NbLiTe₂ [P6₃/mmc], Zr(Nb) center, 1 in 8
functional: PBEsol+U
calculated widest gap near the Fermi level: 0.432 eV
calculated gap between filled and empty levels: 0.000 eV

Mo₃ZrC₂N₂ [C2/m], C(N)× center, 32-atom cell
functional: r²SCAN
mean outward shift of the defect site's first shell of neighbours: -0.011 Å
largest shift of a host atom: 0.054 Å

Ti₃NSe [Cmcm], (110) facet, 12.2 Å film
functional: PBEsol
surface energy: 1.9 J/m²

SnMnF₆ [P1̄], Fe(Mn) center, 1 in 4
functional: DD-RSH-CAM
calculated widest gap near the Fermi level: 6.393 eV
calculated gap between filled and empty levels: 6.393 eV
net spin moment of the cell: 1 μB
largest spin moment on one atom: 4.569 μB

BaSb₂Al₂O₇ [R32]
functional: HSE06
calculated widest gap near the Fermi level: 4.476 eV
calculated gap between filled and empty levels: 4.476 eV

ordered HfS₁.₆Se₀.₄ [C2/m], atomically thin sheet, 2 layers
functional: r2SCAN+D3(BJ)
mean distance to the nearest neighbour: 2.552 Å
height between the outermost atoms: 9.209 Å
mean spacing of the layers: 5.993 Å

Sc8Ag4Zn3Cd [Fmm2]
functional: PET-OMat-S (machine-learned potential)
volume: 20 Å³ per atom

WTa₂Te₃S₃ [Cm]
functional: SG4
density of states within about 0.4 eV of the Fermi level: 0.307 states/eV per atom

CdMgRb₂F₆ [Fm3̄m], (110) facet, 11.9 Å film
functional: BLYP+D3(BJ)
electron affinity: 3.6 eV

MnCs₃I₅ [I4/mcm], Na(Cs) center (10-fold site), 1 in 12
functional: PBEsol+DMFT
largest lasting moment of a d shell in the paramagnet: 4.849 μB
largest instantaneous moment of a d shell: 4.864 μB

AlZnCuBa [R3m], Hᵢ× center, 32-atom cell, from the pure elements
functional: PBEsol
defect formation energy: -0.7 eV

gamma-manganese tetraphosphide, Fe(Mn) center (site 2 of 2), 1 in 8
functional: TASK
net spin moment of the cell: 1 μB
largest spin moment on one atom: 1.065 μB

Sc₂As [P6̄2m]
functional: PBEsol
energy of formation: -1.0 eV per atom

CeTeCl, (001) thin film, about 8 Å thick
functional: HSE12s
net moment: 0.3 μB per atom

Ni₃Pt₂Co [P3m1], (112̄0) facet, 7.9 Å film
functional: PBEsol
work function: 4.9 eV

Pd₂HfMg [Cmmm]
functional: HSE12
calculated band gap: 0.0 eV